La7Ti8Sb8AsO48 [No. 143] was studied in HSE06 hybrid DFT (remark: without LO-TO splitting), where its maximum zone-center phonon frequency (no LO-TO splitting) equals 738 cm⁻¹.